According to HSE06, C substituting for O next to Si substituting for Al (C_O–Si_Al) in α-Al₂O₃ (charge 0, spin 1/2, about C1 symmetry, nucleus: O with 3 Al at 1.88 to 1.98 Å and 1 Si at 1.92 Å, 2.66 Å from the atom with the most spin) has a principal ¹⁷O hyperfine value (smallest in size) of -6.67 MHz, a principal ¹⁷O hyperfine value (middle in size) of -6.77 MHz, a principal ¹⁷O hyperfine value (largest in size) of -18.6 MHz and a core-polarization part of the isotropic ¹⁷O hyperfine coupling of 2.83 MHz.